{"formula": "amorphous SiO2 with 4.1 OH per nm²", "case": "H2O adsorbed on a full inhibitor layer of methanesulfonic acid (bound by MeSO3H + OH* → CH3SO3* + H2O; 3.4 per nm²), 1.45 nm² cell, gas at 10 Pa", "xc": "transition-state theory on optB88-vdW//r2SCAN+rVV10", "remark": "r2SCAN+rVV10 missed its lab check on layers' densities and losses; one patch of a glass that a learned potential made; the slab has a lower form", "base-10 logarithm of the equilibrium fractional coverage of the intact adsorbate at 250 °C, without reactions": -5.6}